First-principles data

DFT (LDA) predicts that a Pt-on-Pd substitution (site 4 of 5) in MnPd14Cu (P4/mmm, tetragonal) (1 out of 28) (remark: doubtful: it includes the strain energy of another functional's geometry) has a substitution energy E_sub of -0.18 eV.

DFT-HSE06 predicts that a Zn-on-Ga substitution in Ca5InGa2 (I4/mcm, tetragonal) (with 25% zinc) has an average DOS within approximately ±0.4 eV of the Fermi level of 0.579 states/eV per atom.

DFT-HSE06 gives a Cl-on-O substitution (site 5 of 7) in beta-BaV2P4O14 (1 out of 28) a calculated E_gap (HOMO-LUMO) of 0.212 eV, a total magnetic moment per cell of 9 Bohr magnetons and a largest local magnetic moment (spin contribution) of 2.074 Bohr magnetons.

optPBE-vdW gives a thin (110)-oriented layer of TiRuRhZn (~9 Å thick) an E_vac − EF of 4.78 eV.

DFT-r2SCAN predicts that CdSnO3 (P21/m, monoclinic) has a lattice parameter a of 5.833 Å, a cell parameter along the b axis of 3.253 Å and a lattice constant c of 8.340 Å.

DFT-r2SCAN gives a (001)-oriented surface of RhAg8 (I4/mmm, tetragonal) (8.1 Å slab) an E_surf of 1.13 J/m^2.

r²SCAN+D3(BJ) gives an Al-on-vanadium substitution in 1T-VS2 (with 25% aluminum) an average DOS within approximately ±0.4 eV of the Fermi level of 0.448 states/eV per atom, a spin polarisation near the Fermi level of 76.75 %, a total magnetic moment per cell of 2.083 Bohr magnetons and a largest local magnetic moment (spin contribution) of 0.954 Bohr magnetons.

r²SCAN+rVV10 gives a (100)-oriented surface of LaIr2Ga2 (P4/nmm, tetragonal) (8.5 Å slab) an E_vac − EF of 4.03 eV.

PET-OMat-S (machine-learned potential) gives YFeAl4 (Pmma, orthorhombic) a lowest q = 0 optical phonon frequency ν_opt (minus sign if imaginary) of 95.75 cm⁻¹.

DFT-PBEsol predicts that a thin (110)-oriented layer of RuIr8 (~12 Å thick ({100} of the parent cubic lattice), outermost Ir replaced by Ni) has an average DOS within approximately ±0.2 eV of the Fermi level of 1.256 states/eV per atom.

rVV10 predicts that SrBi2O4 (R-3m, rhombohedral) has a directionally averaged hole effective mass (harmonic mean) of 1.172 m₀.

DFT-PBEsol predicts that Al substituting for Zn in HfZrZn4 (F-43m) (1 in 16) has a substitution energy E_sub of -0.49 eV.

DFT-HSE06 gives a (001)-oriented surface of AgFeO2 (C2/c, monoclinic) (9.9 Å slab) a valence band maximum below the vacuum level of 5.64 eV.

AK13 gives a neutral Sn-on-Pt antisite defect in Sn3Pt2S10 (P-3m1, trigonal) (supercell size: 45 atoms) a calculated width of the largest electronic gap close to EF of 1.335 eV and a calculated E_gap (HOMO-LUMO) of 1.335 eV.

DFT-HSE06 predicts that the neutral Mn vacancy in MnPd2Ga (P4/mmm, tetragonal) (supercell size: 32 atoms) has an average DOS within approximately ±0.4 eV of the Fermi level of 0.264 states/eV per atom, a spin polarisation near the Fermi level of -9.68 %, a total magnetic moment per cell of 32.98 Bohr magnetons and a largest local magnetic moment (spin contribution) of 4.432 Bohr magnetons.

DFT-PBEsol predicts that a (100)-oriented surface of V7Ge (I4/mmm, tetragonal) (6.3 Å slab) has an average DOS within approximately ±0.2 eV of the Fermi level of 1.581 states/eV per atom.